{"formula": "Zn-substituted GaP (F-43m, Ga-site dopant fraction 6.25%, dopant concentration 1.5×10²¹ cm⁻³)", "case": "neutral dopants in a periodic supercell, undoped r2SCAN lattice parameters, without SOC", "xc": "LAK on r2SCAN geometries", "remark": "not checked against measurements", "Fermi level below the valence band edge (undoped host with as many holes in jellium) [eV]": 0.321}
{"formula": "2H-MoS2 (P63/mmc) with P on 1.56% of the S sites (5.8×10²⁰ cm⁻³)", "case": "bulk layered crystal, periodic array of neutral dopants, at the undoped r2SCAN+rVV10 lattice, no spin-orbit coupling", "xc": "TASK on r2SCAN+rVV10 geometries", "remark": "not checked against measurements", "Fermi level below the valence band edge (undoped host with as many holes in jellium) [eV]": 0.334}